DFT results

Task: estimate the HSE06@PBE result for Ga5AlP6 (P3m1).
Answer: calculated energy band gap 2.23 eV